{"formula": "(010) ordered Sb₂Se₀.₅Te₂.₅ surface", "sg": "C2/m", "case": "d_slab = 8.5 Å", "xc": "WC", "remark": "doubtful: it includes the strain energy of another functional's geometry", "surface energy [J/m²]": 0.4}
{"formula": "(112̄0) Ga₂BSbAs₂ surface", "sg": "P3m1", "case": "d_slab = 9.7 Å", "xc": "PET-OMAD-S+D3(BJ) (machine-learned potential)", "surface energy [J/m²]": 1.0}
{"formula": "(010) TiW₇ surface", "sg": "Cmmm", "case": "d_slab = 8.9 Å", "xc": "PET-OMAD-S (machine-learned potential)", "surface energy [J/m²]": 3.3}
{"formula": "HfZr2N3", "sg": "I4/mmm", "case": "(001) surface, 20.6 Å film", "xc": "WC", "remark": "doubtful: it includes the strain energy of another functional's geometry", "surface energy [J/m²]": 1.8}
{"formula": "(112̄0) La₂Al₂I surface", "sg": "P6₃/mmc", "case": "d_slab = 4.4 Å", "xc": "DFT-PBEsol", "surface energy [J/m²]": 1.0}
{"formula": "(112̄0) ordered ZnSe₀.₅Te₀.₅ surface", "sg": "P3m1", "case": "d_slab = 4.2 Å", "xc": "PBEsol+D3(BJ)", "remark": "doubtful: it includes the strain energy of another functional's geometry", "surface energy [J/m²]": 0.5}
{"formula": "(110) bcc In surface", "case": "d_slab = 7.9 Å", "experimental value": "In (phase not stated): mean surface energy = 0.674 J/m² (high temperature, printed temperature unit doubtful)", "xc": "PW91", "remark": "doubtful: it includes the strain energy of another functional's geometry", "surface energy [J/m²]": 0.2}
{"formula": "(010) Ag₂CuAl₂ surface", "sg": "Immm", "case": "d_slab = 3.9 Å", "xc": "DFT (LDA)", "remark": "doubtful: it includes the strain energy of another functional's geometry", "surface energy [J/m²]": 1.4}